DFT results

compound & symmetry & system & theory & result \\
\hline
Pd3NiSb8 & R-3 & (0001) surface, 11.1 Å film & PBEsol & DOS near E$_{F}$ (about ±0.2 eV) 0.437 states/eV per atom \\
tetragonal CoMn$_{2}$V$_{3}$ & P4/mmm & (110) face, film thickness 4.0 Å & PBEsol & DOS near E$_{F}$ (about ±0.2 eV) 1.059 states/eV per atom; maximum local spin moment 0.000 μB \\
AgAuSc & - & thin film exposing the (110) face, thickness t ≈ 7 Å & HISS & DOS near E$_{F}$ (about ±0.2 eV) 0.503 states/eV per atom \\
trigonal ordered Ba$_{0.5}$Sr$_{0.5}$ZnSn & P$\bar{3}$m1 & - & optB88-vdW & DOS near E$_{F}$ (about ±0.2 eV) 0.254 states/eV per atom \\
SnGe3 & R-3 & (11-20) surface, 15.5 Å film & PBEsol & DOS near E$_{F}$ (about ±0.2 eV) 0.332 states/eV per atom \\
orthorhombic C$_{2}$Nb$_{2}$Zr & Immm & (100) face, film thickness 6.4 Å & PBEsol & DOS near E$_{F}$ (about ±0.2 eV) 0.541 states/eV per atom \\
trigonal NiPd & P3m1 & (11$\bar{2}$0) face, film thickness 4.0 Å & PBEsol & DOS near E$_{F}$ (about ±0.2 eV) 1.611 states/eV per atom; spin polarization near the Fermi level -64.09 %; maximum local spin moment 0.947 μB \\
tetragonal Ni$_{4}$Ru & I4/m & - & LDA & DOS near E$_{F}$ (about ±0.2 eV) 1.541 states/eV per atom \\